First-principles data

CdPb3SSeTe2 [Cm] by r2SCAN → frequency of the lowest Γ-point optical mode (negative values denote imaginary frequencies) 32.50 1/cm
Ti5Si [Cmmm] by PBEsol (remark: doubtful: it relaxed to a cell whose proportions differ from the given one's by over 8%) → average volume per atom 15.6 A^3/atom